Calculated properties

crystal & case & functional & remark & result \\
\hline
reaction SiH2Cl2* → SiHCl2* + H* on Si-terminated IrSi(011) (axes b < a < c) precovered with 7.6 Si per nm² & supercell area of 1.57 nm² & harmonic transition-state theory on optB88-vdW//rev-vdW-DF2 & the same calculation in rev-vdW-DF2 missed its lab check on clean surfaces' barriers & log10 of the forward rate constant in s⁻¹ (200 °C) 9.8; log10 of the forward rate constant in s⁻¹ (300 °C) 10.2; log10 of the forward rate constant in s⁻¹ (400 °C) 10.4; log10 of the reaction probability per collision from the gas (300 °C) -1.5 \\
HN(CH3)2* → N(CH3)2* + H* on η2-CuAl(001) (Al/Cu-terminated, axis convention b < c < a) & - & harmonic transition-state theory on r²SCAN+rVV10//rev-vdW-DF2 & the same calculation in rev-vdW-DF2 missed its lab check on barriers & log10 of the forward rate constant in s⁻¹ (200 °C) 2.5; log10 of the forward rate constant in s⁻¹ (300 °C) 4.4; log10 of the forward rate constant in s⁻¹ (400 °C) 5.7; log10 of the backward rate constant in s⁻¹ (300 °C, per site at unit coverages) 5.0; log10 of the reaction probability per collision from the gas (300 °C) -0.3 \\
elementary step CH3C(O)2CHC(CH)O* + * → CH3C(O)2CHC(C)O* + H* on Ir(100) & - & harmonic transition-state theory on r²SCAN+rVV10//rev-vdW-DF2 & the same calculation in rev-vdW-DF2 missed its lab check on barriers & log10 of the forward rate constant in s⁻¹ (200 °C) 5.2; log10 of the forward rate constant in s⁻¹ (300 °C) 6.6; log10 of the forward rate constant in s⁻¹ (400 °C) 7.6; log10 of the backward rate constant in s⁻¹ (300 °C, per site at unit coverages) 4.6 \\
HCOOH* → HCO* + OH* on Mo(110) precovered with 6.2 O atoms/nm² & supercell area of 1.12 nm² & harmonic transition-state theory on RPBE//rev-vdW-DF2 & the layer rearranges into a higher form than its reference, and a lower one may exist & log10 of the forward rate constant in s⁻¹ (200 °C) 10.3; log10 of the forward rate constant in s⁻¹ (300 °C) 10.9; log10 of the forward rate constant in s⁻¹ (400 °C) 11.2; log10 of the backward rate constant in s⁻¹ (300 °C, per site at unit coverages) 0.3 \\